{"compound": "BaGa2Te4", "space_group": "I-4", "method": "HSE06", "calculated energy band gap [eV]": 2.30}
{"compound": "BiAsO4", "space_group": "I41/a", "method": "DD-r²SCANH with spin-orbit coupling", "calculated energy band gap [eV]": 4.50}
{"compound": "orthorhombic LaTiNbO6", "space_group": "Pna2_1, orthorhombic", "method": "DD-r²SCANH with spin-orbit coupling", "calculated energy band gap [eV]": 4.94}
{"compound": "Sn5SiO4(PO4)2", "space_group": "Iba2", "method": "DD-r²SCANH with spin-orbit coupling", "calculated energy band gap [eV]": 5.29}